Rb2CaCeS4 [P2/m]
functional: r2SCAN+rVV10
electron density of states mass: 36 m_e
effective density of conduction states at 300 K: 5.4e+21 per cm³
distance to the next conduction band: 0.00 eV
hole mass: 1.3 m_e
hole density of states mass: 1.3 m_e
effective density of valence states at 300 K: 3.9e+19 per cm³

C11H13BrO2Se [Cc]
functional: r2SCAN+rVV10
electron density of states mass: 5.6 m_e
effective density of conduction states at 300 K: 3.3e+20 per cm³
distance to the next conduction band: 0.00 eV
hole mass: 6.4 m_e
hole density of states mass: 5.4 m_e
effective density of valence states at 300 K: 3.2e+20 per cm³

BaSnV2O8 [P-3]
functional: r²SCAN
electron density of states mass: 5.3 m_e
effective density of conduction states at 300 K: 3.1e+20 per cm³
distance to the next conduction band: 0.34 eV
hole mass: 3.3 m_e
hole density of states mass: 12 m_e
effective density of valence states at 300 K: 1.1e+21 per cm³

Tl2CaMgCl6 [C2/m]
functional: r2SCAN+rVV10
electron density of states mass: 0.52 m_e
effective density of conduction states at 300 K: 9.3e+18 per cm³
distance to the next conduction band: 1.13 eV
hole mass: 2.6 m_e
hole density of states mass: 6.3 m_e
effective density of valence states at 300 K: 4e+20 per cm³